Simulation summary

With r2SCAN+D4, for the best-conducting or the mean polarisation, we obtain for Ti<sub>2</sub>Bi<sub>2</sub>S<sub>5</sub> (space group P-6m2) a lowest plasmon resonance energy (max-conductivity or avg. polarization) of 7.57 eV.